We ran r2SCAN + spin-orbit coupling on ZnTeO3 [P21/c] and found that its valence spin splitting is 0.00 meV, its valence spin splitting coefficient α is 0.00 eV Å, its conduction spin splitting is 0.00 meV and its conduction spin splitting coefficient α is 0.00 eV Å.
We ran r²SCAN on CuSSb [Pmn2_1] and found that its plasma frequency is 4.12 eV, its rms Fermi velocity is 6.02 ×10⁵ m/s, its resistivity times mean free path is 19.0 ×10⁻¹⁶ Ω m², its lowest plasma frequency is 3.12 eV, its highest plasma frequency is 4.93 eV and its resistivity times mean free path along best axis is 14.8 ×10⁻¹⁶ Ω m².
We ran r²SCAN on BBa2IO3 [P-3m1] and found that its volume is 23 Å³ per atom.
When Ag4CaY [Cmmm] is calculated with r²SCAN, the electrons per atom (filled shells, Y 4d) is 2.4, the band centre from the Fermi level (filled shells, Y 4d) is -1.90 eV, the electrons per atom (filled shells, Ag 4d) is 9.8 and the band centre from the Fermi level (filled shells, Ag 4d) is -4.96 eV.